Computed values

Hf–O bond cleavage in Hf(OH)3-OHf(OH)3 (a cluster model of HfO2) by HF2⁻ in aqueous solution, microsolvated by 3 extra waters, 1 mol/L etchant, metal binds the entering ligand first; LC-ωPBE-D3(BJ)/SMD//B3LYP-D4 (remark: this method missed its lab check; includes the metal's uptake of water; the metal may hold too few waters; forms with a further bridge, which can be much lower, were left out); free-energy change from the separated reactants to the third intermediate at 25 °C (scissile bond intact, incoming non-water group coordinated to the metal): -165.5 kJ mol⁻¹; relative Gibbs energy of TS4 (Hf-O bond breaking, 25 °C, separated reactants set to zero): -116.5 kJ mol⁻¹; Gibbs energy ΔG of the post-reactive complex relative to the reactants at infinite separation (25 °C): -121.8 kJ mol⁻¹
gas-phase reaction vtms → Si(CH2)(CH3)(CHCH2) + CH4, vtms: vinyltrimethylsilane, SiC5H12; optB88-vdW//PBE0-D3(BJ) (remark: the same calculation in ωB97M-V missed its lab check on main-group barriers); activation enthalpy at 298 K (one step): 344.3 kJ mol⁻¹
clean Ir(111) surface, C atom (in C3H9Si; bonded to 3 H and Si; one of 3 alike) of reacted SiMe3Cl (split into C3H9Si (on Ir) and Cl (on Ir)), surface concentration Γ = 0.98 nm⁻²; r2SCAN on r2SCAN+rVV10 geometries (remark: other products may be lower); Bader charge on C in the ground state: -0.72 e; atoms-in-molecules (AIM) charge on C with the core vacancy present and its charge counted: -1.41 e; Bader electrons gained by the adsorbate upon core-hole creation (overestimates the charge transfer): 0.55; difference between the highest and lowest initial-state C 1s shifts of like atoms: 0.06 eV
w-AlN:Gd with Gd at 8.33% of cation sites, (0001) film, -2% biaxial strain, one Al44Gd4N48 SQS, single-domain; DFT (LDA) (remark: not checked against measurements); C11: 371 GPa; C12: 166 GPa; C13: 126 GPa; C33: 369 GPa; C44: 90 GPa
clean Mo(110) surface, reaction ZnEt2 → C4H9Zn* + H* (by C-H scission; ZnEt2 = diethylzinc), 1.12 nm² of surface per supercell; rev-vdW-DF2//r2SCAN+rVV10 (remark: r2SCAN+rVV10 missed its lab check on barriers); activation energy Ea referenced to the adsorbed state: 0.26 eV; saddle-point energy relative to the isolated reactants: -1.42 eV
Hf/N-terminated HfN(100) with an adlayer of H atoms, slab area 1.03 × 10⁻¹⁴ cm² per cell; r2SCAN+rVV10//rev-vdW-DF2 (remark: not checked against measurements; lies above a mixture of thinner and denser layers in rev-vdW-DF2; the program warned about an electronic state); mean reaction energy per adsorbate for forming the adlayer from H2(g), at 7.8 nm⁻²: -0.37 eV
GaN(10-10), with one NH2 on each top Ga and one H on each top N, etch step *NH + HCl(g) → Cl (on 1 Ga) + *NH-H (HCl splitting its H-Cl bond), 0.99 nm² cell; r2SCAN+rVV10; position of the slab's highest filled level prior to reaction, with the vacuum level set to zero: -5.09 eV; slab LUMO energy vs. vacuum before the reaction step: -2.53 eV; Δμz per cell (surface with adsorbed products − initial surface, z pointing out of the surface): -0.31 e Å
H-terminated Si(001)-(2×1), reaction SnCl4(g) + H* → SnCl3* + HCl(g) (exchange with a surface group; the two bonds swap partners) at a surface Si atom, slab model with a 2.36 nm² lateral cell; r2SCAN+rVV10 (remark: other bonds change too); transition-state interatomic distance of the Sn–Si bond made in the reaction: 2.58 Å; transition-state interatomic distance of the Cl–H bond made in the reaction: 1.87 Å; TS bond length of the Sn–Cl bond that is cleaved: 2.74 Å; TS bond length of the Si–H bond that is cleaved: 1.78 Å; lower bound on the size of the imaginary frequency along the reaction coordinate at the TS: 670 cm⁻¹
amorphous Al2O3 with 7.2 OH per nm², surface O atom (bonded to H, and to Si of the adsorbate; donating an H bond to O; 0.9 Å below the adsorbate-free surface's top heavy atom) beside reacted SiCl2 (turned into Cl2HOSi (with OH from the slab, on Al)), coverage 0.90 per nm²; HSE06 ΔSCF on r2SCAN+rVV10 geometries (remark: its lab check passed, but had no case like this; one small patch, and a learned potential made the glass; the surface is metastable, as it has a lower form; other products may be lower); O 1s binding energy (referenced to the vacuum level of the adsorbate-free surface, calibrated to one measured line): 536.97 eV; O 1s binding energy shift relative to the substrate peak: 0.98 eV
breaking of the Si-O bond in a cluster model of SiO2, Si(OSiH3)2(OH)-OH, by HF with H3O⁺ participation in the aqueous phase, associative mechanism, 3 additional explicit waters, preformed etchant complex at 1 mol/L; ωB97M-V/SMD//B3LYP-D4 (remark: this method missed its lab check); ΔG of the reactant complex vs. separated reactants (25 °C): 23.9 kJ mol⁻¹; activation free energy ΔG‡ from the isolated reactants to TS1 at 25 °C (H transfer with formation of the Si-F bond): 66.5 kJ mol⁻¹; G(first intermediate, adduct) − G(separated reactants) at 25 °C: 47.7 kJ mol⁻¹; G_rel of intermediate 2 (adduct, 25 °C, reference: reactants at infinite separation): 34.7 kJ mol⁻¹; Gibbs free energy of the third intermediate (adduct) relative to the separated reactants at 25 °C: 38.0 kJ mol⁻¹; relative Gibbs energy of intermediate 4 (adduct, 25 °C, separated reactants taken as zero): 20.3 kJ mol⁻¹
otherwise H-passivated Si(001)-2×1 surface, reaction SiHCl3(g) → SiCl3* + H* (dissociative adsorption; SiCl3 goes to the Si atom and H to the Ge atom) at the two atoms of one dimer (bare Si and bare Ge), slab model with a 2.36 nm² lateral cell; rev-vdW-DF2//r2SCAN+rVV10 (remark: r2SCAN+rVV10 missed its lab check on barriers); Ea (relative to the adsorbed state): 0.68 eV; energy of the transition state above the separated reactants: 0.29 eV; reverse activation barrier Ea(rev): 2.23 eV; Ea,overall (largest energy increase from any state to a later one): 0.68 eV
isolated Bi atom on defective free-standing ML 1H-MoSe2 (one V_Se, upper Se sublayer), adsorption site on approach from below; r2SCAN+rVV10; QB(Bi): 0.11 e; Hirshfeld moment on Bi: 2.57 μB; spin moment of the whole cell (N↑ − N↓): 3 μB; nearest-neighbour Bi–Se distance: 3.58 Å